First-principles data

| compound | symmetry | case | theory | remark | result |
|---|---|---|---|---|---|
| Ag2HgGeTe4 | I-42m | +0.5% biaxial strain in the (100) plane | PET-OMat-S+D3(BJ) (machine-learned potential) | without LO-TO splitting | top zone-centre optical mode 215 cm⁻¹ |
| InAl3N3Sb | Pm | - | HSE | - | minimum optical phonon frequency ω_min at the Γ point (imaginary modes negative) 64.11 cm⁻¹ |
| YVS4 | P-1 | under an applied pressure of 3 GPa | HSE06+D3 | without LO-TO splitting | top zone-centre optical mode 566 cm⁻¹ |
| Li2CdThTe4 | P2/m | - | r²SCAN | - | theoretical density 6.133 g/cm³; avg. NN distance rNN 3.008 angstrom; a-axis lattice constant 7.526 angstrom; cell parameter along the b axis 4.407 angstrom; c-axis lattice parameter 7.536 angstrom; interaxial angle β in the conventional cell 109.8 ° |